Computed values

- K$_{4}$Ba$_{8}$SbAs$_{3}$O$_{4}$ (Pm, #6), (001) facet: r2SCAN+rVV10 electron affinity at the semilocal level 0.55 eV, ionization potential (semilocal DFT) 1.89 eV
- VO(AsO$_{4}$) (Pnma, #62), (001) facet: r2SCAN+rVV10 electron affinity at the semilocal level 5.74 eV, ionization potential (semilocal DFT) 8.01 eV
- KOsF6 (R-3), (11-20) surface: r2SCAN+rVV10 electron affinity at the semilocal level 5.68 eV, ionization potential (semilocal DFT) 7.92 eV
- BaIn2SiSe2S4 (Fdd2), (110) surface: r2SCAN+rVV10 (remark: a learned potential puts a cut that couldn't be used 0.06 J/m² lower) electron affinity at the semilocal level 3.62 eV, ionization potential (semilocal DFT) 6.56 eV